Calculated properties

Crystal  Case  Functional  Remark  ¹¹⁵In quadrupolar coupling constant C_Q [MHz]  Electric-field-gradient (EFG) asymmetry η
amorphous InGaZnO₄ with a low mass density of 4.75 g cm⁻³  In atom (with a share of the trapped electrons; neighbours O at 2.16, 2.34 and 2.46 Å; nearest metal Zn at 2.99 Å; 2.49 Å from the defect) at interstitial H (charge -1; as a hydroxyl; nearest metals Ga at 2.4 Å, In at 2.5 Å, In at 2.6 Å, In at 2.8 Å and Ga at 3.0 Å)  HSE06 on r2SCAN geometries  such values missed their lab check, which had only other elements; a learned potential made the glass; it may ionize in a larger cell; metals trap two of the electrons, and in HSE06 such forms are almost never as stable as charge +1  -339  0.34